Computed values

Formula  Symmetry  System  Theory  Result
ScNi2B2C  I4/mmm  -  r²SCAN  volume 10.0 Å³/atom
Ba3Sn3Zn2  Cmcm  119Sn Mössbauer resonance  r²SCAN  mean isomer shift against CaSnO3 or SnO2 2.01 mm/s
La2Pd4Sb3Zn  P-4m2  -  r²SCAN  volume 21.9 Å³/atom
B2MoRu5Y2  P4/mbm  99Ru Mössbauer resonance  r²SCAN  mean isomer shift against Ru metal -0.15 mm/s
AsCaHfP  R3m  -  r²SCAN  interband ε2 (3 eV) 6.3; interband ε2 (5 eV) 10
B2NiRu5Ta2  P4/mbm  -  r²SCAN  nearest neighbours (Ru–B) 2.16 Å; nearest neighbours (Ni–Ru) 2.54 Å; nearest neighbours (Ta–B) 2.55 Å
Al4BaIr  Pmma  -  r²SCAN  resistivity times mean free path along worst axis 28.2 ×10⁻¹⁶ Ω m²
Zn3In2S6  P3m1  -  r2SCAN+rVV10  electron mass (in the ab plane) 0.21 m_e; electron mass (along c) 0.18 m_e
CeLiSb2  P4/nmm  -  r2SCAN+rVV10  electrons per atom (filled shells, Ce 5d) 2.2; electrons per atom (filled shells, Ce 4f) 1.1; band centre from the Fermi level (filled shells, Ce 4f) -0.37 eV; electrons per atom (filled shells, Sb 5s) 1.6; band centre from the Fermi level (filled shells, Sb 5s) -8.99 eV; electrons per atom (filled shells, Sb 5p) 3.6
K2SnAs2O6  P-3m1  -  r²SCAN  electron density of states mass 1.4 m_e; effective density of conduction states at 300 K 4e+19 per cm³; distance to the next conduction band 1.72 eV; hole mass 4.1 m_e; hole density of states mass 11 m_e; effective density of valence states at 300 K 9.5e+20 per cm³
C28H18N6O10Zn2  P-1  -  r2SCAN+rVV10  energy of formation -0.30 eV/atom
Sr2YRh4Sb3  P-4m2  -  r²SCAN  energy of formation -0.86 eV/atom
AcBa2O6Sb  C2/m  -  r²SCAN  electron density of states mass 0.42 m_e; effective density of conduction states at 300 K 6.7e+18 per cm³; distance to the next conduction band 0.59 eV; hole mass 4.4 m_e; hole density of states mass 7.2 m_e; effective density of valence states at 300 K 4.8e+20 per cm³
BaO6Sr5  C2/m  -  r²SCAN  gap slope with pressure -16.2 meV/GPa; calculated gap slope with log volume 1.45 eV; calculated least direct gap slope with log volume 1.48 eV; hydrostatic bulk modulus 89.5 GPa
AgPd2Pt3  P-3m1  -  r²SCAN  net moment 0.23 μB/atom
NaO12Ra4Sb3  Im-3m  -  r2SCAN shifted to the HSE06 gap  onset of direct absorption at 10 per μm 4.72 eV; direct absorption at 589 nm 0.00 per μm; efficiency of an ideal solar cell 0.5 μm thick by direct absorption 0.7 %
As2BaCu2O8  P-1  -  r²SCAN  hole mass (at 8° from a) 25 m_e; hole mass (at 11° from c) 39 m_e
AsAu5Mg6  Immm  -  r²SCAN  absorption of a small sphere in water (400 to 700 nm) 13 μm²/μm³; absorption of a small sphere in water (700 to 1350 nm) 2.0 μm²/μm³
Pt4Si4Y3  Immm  -  r²SCAN  energy of formation -1.17 eV/atom
Ir5SrZn7  Imm2  -  r²SCAN  elastic constant (C11) 275 GPa; elastic constant (C12) 123 GPa; elastic constant (C13) 93.8 GPa; elastic constant (C22) 265 GPa; elastic constant (C23) 59.5 GPa; elastic constant (C33) 247 GPa
Cs2OS2Si  P-1  -  r2SCAN + SOC  valence spin splitting 0.00 meV; valence spin splitting coefficient α 0.00 eV Å; conduction spin splitting 0.00 meV; conduction spin splitting coefficient α 0.00 eV Å
Hf2CuGa3  Cm  -  r²SCAN  mean Bader basin volume (Hf) 15.3 Å³; mean Bader basin volume (Cu) 15.2 Å³; mean Bader basin volume (Ga) 17.5 Å³
CPbZr2  P63/mmc  -  r²SCAN  states at Fermi level with spin-orbit coupling 0.41 per eV per atom
LaRh6Sn4  P-6m2  -  r²SCAN  elastic constant (C11) 220 GPa; elastic constant (C12) 129 GPa; elastic constant (C13) 126 GPa; elastic constant (C33) 214 GPa; elastic constant (C44) 67.2 GPa